{"compound": "Ru2TiAl", "space_group": "P4/mmm, No. 123", "method": "PW91", "remark": "doubtful: it includes the strain energy of another functional's geometry", "ΔH_mix relative to RuAl (Pm-3m) and RuTi (Pm-3m) [meV/atom]": -47.35}